First-principles data

Task: estimate the r2SCAN result for the point defect V_Zr⁰ in RhZr₂Te₆ in P3̄m1 (Zr-rich regime).
Answer: energy of formation 4.78 eV

Task: estimate the r2SCAN result for the point defect V_N⁰ in Hf₃TiN₄ in R3̄m (N-rich regime).
Answer: energy of formation 3.31 eV

Q: What does r2SCAN+rVV10 give for the point defect V_Se⁰ in LuCdAsSe in Pnma (Se-rich regime)?
A: The energy of formation is 3.44 eV.

Q: What does r2SCAN+U give for a neutral O vacancy in Mg2HfTiO6 in R3 (O-rich)?
A: The energy of formation is 6.59 eV.

Task: estimate the r2SCAN result for the point defect V_N⁰ in Mn₈TaSi₇N₁₆ in I4̄ (N-rich regime).
Answer: energy of formation 2.74 eV

Q: What does r2SCAN give for the point defect V_Se⁰ in NaSr₄SnSe₂S₂ in P4̄2m (Se-rich regime)?
A: The energy of formation is 5.12 eV.

Task: estimate the r2SCAN result for the point defect V_O⁰ in NaWO₃ in Im3̄ (O-rich regime).
Answer: energy of formation 6.33 eV

Q: What does r2SCAN give for the point defect V_N⁰ in PdTi₃₉N₄₀ in Cm (N-rich regime)?
A: The energy of formation is 0.45 eV.

Task: estimate the r2SCAN result for the point defect V_N⁰ in InSi₂N₃ in Cmc2₁ (N-rich regime).
Answer: energy of formation 3.17 eV

Task: estimate the r2SCAN+rVV10 result for a neutral Te vacancy in NaCa4GaAs2Te3 in P21/c (Te-rich).
Answer: energy of formation 4.49 eV

Q: What does PBEsol give for a neutral O vacancy in KBa12Sr3Ir8Ta8O48 in F-43m (O-rich)?
A: The energy of formation is 4.36 eV.

Q: What does r2SCAN give for a neutral O vacancy in LiAlO2 in P41212 (O-rich)?
A: The energy of formation is 6.75 eV.

Q: What does r2SCAN give for a neutral C vacancy in Zr3NbC4 in R-3m (C-rich)?
A: The energy of formation is 0.52 eV.

Task: estimate the r2SCAN result for the point defect V_Tb⁰ in TbSiSe₃ in R3̄ (Tb-rich regime).
Answer: energy of formation 7.88 eV

Task: estimate the r2SCAN result for the point defect V_Ir⁰ in Ir₂Si in Fm3̄m (Ir-rich regime).
Answer: energy of formation 1.92 eV

Q: What does r2SCAN+U give for the point defect V_Sn⁰ in K₁₄Ni₈Sn₉O₃₂ in P1 (Sn-rich regime)?
A: The energy of formation is 1.52 eV.

Task: estimate the r2SCAN result for the point defect V_Se⁰ in Sc₃SiSe₂ in C2/c (Se-rich regime).
Answer: energy of formation 4.44 eV

Q: What does r2SCAN give for the point defect V_N⁰ in Ca₂La₃N₄ in C2/m (N-rich regime)?
A: The energy of formation is 2.51 eV.

Q: What does r2SCAN give for the point defect V_Se⁰ in Ra₃Ge₄Se in I4/mcm (Se-rich regime)?
A: The energy of formation is 4.66 eV.

Q: What does r2SCAN give for the point defect V_In⁰ in Sc₂Zr₂RhIn in P4/mmm (In-rich regime)?
A: The energy of formation is 3.86 eV.

Q: What does r2SCAN give for the point defect V_O⁰ in TlMn₇O₁₂ in Im3̄ (O-rich regime)?
A: The energy of formation is 3.20 eV.

Q: What does r2SCAN+rVV10 give for the point defect V_I⁰ in SrMgBiI in P3̄m1 (I-rich regime)?
A: The energy of formation is 3.61 eV.

Task: estimate the r2SCAN result for a neutral C vacancy in W3Re2C4 in P63/mmc (C-rich).
Answer: energy of formation 2.16 eV

Task: estimate the r2SCAN result for the point defect Vac_Pt⁰ in VNiPt₂ in I4/mmm (Pt-rich regime).
Answer: energy of formation 2.57 eV